| Formula | Space group | Functional | Remark | Formation energy referenced to the R3 phases of Co3NiSi4 and Co3PdSi4 [meV atom⁻¹] |
|---|---|---|---|---|
| Co6NiPdSi8 | R3, #146 | r2SCAN+rVV10 | doubtful: it includes the strain energy of another functional's geometry | 1.499 |